Computed values

* CdAsP (space group C2), external pressure of 0.5 GPa: HSE06 hybrid DFT calculated band gap 0.00 eV